With LAK, we obtain for the hafnium vanadium carbide Hf₅VC₆ (C2/m) an E_f of -0.92 eV/atom.

With SCAN+rVV10, we obtain for CsNaLaRuO₆ (F4̄3m) an E_f of -1.90 eV/atom.

With PBEsol, we obtain for the calcium hafnium selenide Ca₃Hf₂Se₇ (I4/mmm) an E_f of -1.39 eV/atom.

Calculations on Hg₃S₂Se (P4̄m2) with WC (remark: doubtful: it includes the strain energy of another functional's geometry) yield an E_f of -0.18 eV/atom.